Simulation summary

At the transition-state theory on HSE06-D3(BJ)//r2SCAN+rVV10 level, the reaction N-H* + Ru(dmbd)(CO)3 → N-Ru(CO)3(dmbd·H)* (Ru(dmbd)(CO)3 = tricarbonyl(2,3-dimethylbutadiene)ruthenium) on amorphous Si3N4 surface with 4.3 NH2 nm⁻² and 4.3 NH nm⁻² (1.16 nm² cell, gas at 10 Pa) (remark: r2SCAN+rVV10 missed its lab check on sticking probabilities; a lower path may exist; its edge-sharing tetrahedra may be unusually reactive; one patch of a glass that a learned potential made; the slab has a lower form; with estimated vibrations) shows a log10 of the surface reaction rate constant relative to the adsorbed state, k in s⁻¹, T = 250 °C of -4.3.
According to transition-state theory on rev-vdW-DF2//r2SCAN+rVV10, the reaction HfCp2Cl2 → C10H9Cl2Hf* + H* (by C-H scission; HfCp2Cl2 = dichlorobis(cyclopentadienyl)hafnium) at a full inhibitor layer of acetic acid (bound by AcOH → C2H3O2* + ½ H2; 7.4 per nm²) on bare W(110) (1.48 nm² cell, gas at 10 Pa) (remark: not checked against measurements; from a constrained structure, not a true saddle; the inhibitors move aside, over an unknown barrier; with estimated vibrations) has a log10 of the surface reaction rate constant relative to the adsorbed state, k in s⁻¹, T = 250 °C of -48.1.
According to transition-state theory on ωB97M-V//r2SCAN+rVV10, the reaction Ru(tmm)(CO)3 → Ru(tmm)(CO)2* + CO (Ru(tmm)(CO)3 = tricarbonyl(trimethylenemethane)ruthenium) at a full inhibitor layer of butanoic acid (bound by nPrCOOH + OH* → C4H7O2* + H2O; 3.4 per nm²), less one molecule per cell, on a-SiO2 slab with 4.1 surface OH per nm² (1.45 nm² cell, gas at 10 Pa) (remark: not checked against measurements; an unconfirmed saddle; one patch of a glass that a learned potential made; the slab has a lower form; with estimated vibrations) has a log10 of the surface reaction rate constant relative to the adsorbed state, k in s⁻¹, T = 250 °C of -2.3.
According to transition-state theory on HSE06-D3(BJ)//r2SCAN+rVV10, the reaction WF6 → WF5* + F* on amorphous Al2O3 with 7.2 OH per nm² (1.11 nm² cell, gas at 10 Pa) (remark: r2SCAN+rVV10 missed its lab check on sticking probabilities; a higher saddle may lie on the way; includes a surface proton's move; one patch of a glass that a learned potential made; other bonds change too; the saddle may be that of another motion; the slab has a lower form) has a log10 of the surface reaction rate constant relative to the adsorbed state, k in s⁻¹, T = 250 °C of 10.0.
At the transition-state theory on rev-vdW-DF2//r2SCAN+rVV10 level, the reaction Ru(EtCp)2 → Ru(EtCp)* + EtCp* (Ru(EtCp)2 = bis(ethylcyclopentadienyl)ruthenium) on clean Cu(111) (0.88 nm² cell, gas at 10 Pa) (remark: this method missed its lab check on sticking probabilities; from a constrained structure, not a true saddle; with estimated vibrations) shows a log10 of the surface reaction rate constant relative to the adsorbed state, k in s⁻¹, T = 250 °C of 4.0.
According to transition-state theory on optB88-vdW//r2SCAN+rVV10, the reaction AsH3 → AsH2* + H* on Si0.5Ge0.5(100)-(2×1) slab with one Cl adsorbed on each atom of the surface dimers (1.22 nm² cell, gas at 10 Pa) (remark: r2SCAN+rVV10 missed its lab check on sticking probabilities; one random arrangement of the alloy; with estimated vibrations) has a log10 of the surface reaction rate constant relative to the adsorbed state, k in s⁻¹, T = 250 °C of -3.9.
According to transition-state theory on rev-vdW-DF2//r2SCAN+rVV10, the reaction [C2H3O2]* + HfCl4 → Cl* + [C2H3O2]HfCl3* at a full inhibitor layer of acetic acid (bound by AcOH + OH* → C2H3O2* + H2O; 3.9 per nm²), less one molecule per cell, on a-Ta2O5 slab with 4.7 surface OH per nm² (1.27 nm² cell, gas at 10 Pa) (remark: not checked against measurements; from a constrained structure, not a true saddle; one patch of a glass that a learned potential made; the slab has a lower form; with estimated vibrations) has a log10 of the surface reaction rate constant relative to the adsorbed state, k in s⁻¹, T = 250 °C of 10.7.
According to transition-state theory on HSE06-D3(BJ)//r2SCAN+rVV10, the reaction [C5H13O2Si]* + Ru(tmm)(CO)3 → [C5H13O2Si]Ru(tmm)(CO)2* + CO (Ru(tmm)(CO)3 = tricarbonyl(trimethylenemethane)ruthenium) at a full inhibitor layer of trimethoxy(propyl)silane (bound by Si(nPr)(OMe)3 + H* → SiC5H13O2* + CH4O; 2.3 per nm²) on hydroxylated monoclinic ZrO2(-111) facet bearing 4.5 bridging OH groups per square nanometer (1.33 nm² cell, gas at 10 Pa) (remark: not checked against measurements; from a constrained structure, not a true saddle; with estimated vibrations) has a log10 of the surface reaction rate constant relative to the adsorbed state, k in s⁻¹, T = 250 °C of -31.4.
At the transition-state theory on rev-vdW-DF2//r2SCAN+rVV10 level, the reaction Ru(tmm)(CO)3 → C7H5O3Ru* + H* (by C-H scission; Ru(tmm)(CO)3 = tricarbonyl(trimethylenemethane)ruthenium) at a full inhibitor layer of methanesulfonic acid (bound by MeSO3H → CH3SO3* + ½ H2; 5.7 per nm²), less one molecule per cell, on clean Ru(0001) (1.57 nm² cell, gas at 10 Pa) (remark: not checked against measurements; the inhibitors move aside, over an unknown barrier; with estimated vibrations) shows a log10 of the surface reaction rate constant relative to the adsorbed state, k in s⁻¹, T = 250 °C of -10.2.
According to transition-state theory on optB88-vdW//r2SCAN+rVV10, the reaction [C5H7O2]* + Ru(EtCp)2 → EtCp* + [C5H7O2]Ru(EtCp)* (Ru(EtCp)2 = bis(ethylcyclopentadienyl)ruthenium) at a full inhibitor layer of acetylacetone (enol) (bound by Hacac + OH* → C5H7O2* + H2O; 2.8 per nm²) on wurtzite CoO(0001) with 5.7 bridging OH per nm² (a model of cobalt's native oxide) (1.40 nm² cell, gas at 10 Pa) (remark: not checked against measurements; a structure isn't fully relaxed; from a constrained structure, not a true saddle; this method nearly closes the oxide's gap; with estimated vibrations) has a log10 of the surface reaction rate constant relative to the adsorbed state, k in s⁻¹, T = 250 °C of -43.4.
According to transition-state theory on rev-vdW-DF2//r2SCAN+rVV10, the reaction Mo(cht)(CO)3 → Mo(cht)(CO)2* + CO* (Mo(cht)(CO)3 = tricarbonyl(cycloheptatriene)molybdenum) at a full inhibitor layer of butanethiol (bound by BuSH → C4H9S* + ½ H2; 5.9 per nm²) on clean Mo(110) (1.54 nm² cell, gas at 10 Pa) (remark: not checked against measurements; from a constrained structure, not a true saddle; the inhibitors move aside, over an unknown barrier; the top may be a constrained point on the way into the layer; with estimated vibrations) has a log10 of the surface reaction rate constant relative to the adsorbed state, k in s⁻¹, T = 250 °C of -48.4.
According to transition-state theory on optB88-vdW//r2SCAN+rVV10, the reaction Ru(dmbd)(CO)3 → Ru(CO)3* + dmbd* (Ru(dmbd)(CO)3 = tricarbonyl(2,3-dimethylbutadiene)ruthenium) at a full inhibitor layer of butanethiol (bound by BuSH → C4H9S* + ½ H2; 5.6 per nm²), less one molecule per cell, on clean TiN(100) (1.78 nm² cell, gas at 10 Pa) (remark: not checked against measurements; from a constrained structure, not a true saddle; its electronic state is in doubt; the inhibitors move aside, over an unknown barrier; the reference layer relaxed to a lower form; with estimated vibrations) has a log10 of the surface reaction rate constant relative to the adsorbed state, k in s⁻¹, T = 250 °C of -35.2.